{"formula": "SrCaLa2CoTe2O12", "sg": "R3, no. 146", "xc": "DFT-PBEsol", "remark": "doubtful: the gap is so narrow that the bands may be inverted", "average electron effective mass [mₑ]": 3.94}
{"formula": "HfSnS4", "sg": "P-3m1, no. 164", "case": "on the lattice of HfTiS4", "xc": "TASK", "average electron effective mass [mₑ]": 0.59}
{"formula": "MgAg2ZrSe4", "sg": "I-4, no. 82", "xc": "DFT-PBEsol", "average electron effective mass [mₑ]": 0.77}
{"formula": "Ba2WO5", "sg": "Pnma, no. 62", "case": "+2.25% shear strain between [001] and [100]", "xc": "DFT-r2SCAN", "remark": "doubtful", "average electron effective mass [mₑ]": 1.29}
{"formula": "Ba2Ca2AsBiS", "sg": "I4mm, no. 107", "case": "on the lattice of Ba2Ca2SbBiS", "xc": "DFT-HSE06", "average electron effective mass [mₑ]": 0.27}
{"formula": "Ca3In2O5Se", "sg": "P4/mmm, no. 123", "xc": "EV93", "average electron effective mass [mₑ]": 0.24}
{"formula": "MgSc2Te4", "sg": "R-3m, no. 166", "xc": "optB88-vdW", "remark": "doubtful", "average electron effective mass [mₑ]": 4.16}
{"formula": "Cs2CdZnF6", "sg": "Fm-3m", "xc": "DFT-HSE06", "average electron effective mass [mₑ]": 0.43}
{"formula": "BeHg3S4", "sg": "P-43m, no. 215", "xc": "DFT-HSE06", "average electron effective mass [mₑ]": 0.14}
{"formula": "AgCd2AlSe4", "sg": "I-42m, no. 121", "xc": "DFT-r2SCAN", "average electron effective mass [mₑ]": 0.13}
{"formula": "Cd4GeSiO8", "sg": "P2/m, no. 10", "xc": "rev-vdW-DF2", "average electron effective mass [mₑ]": 0.15}
{"formula": "BeSc2SiN4", "sg": "I-42m, no. 121", "xc": "DFT (LDA)", "average electron effective mass [mₑ]": 0.50}